DFT results

Bi$_{2}$S$_{3}$ (bismuth(III) sulfide) (C2/m)
functional: DFT (PBEsol)
calculated band gap: 0.47 eV
measured: Bi2S3 (orthorhombic, Pnma): band gap 1.3 eV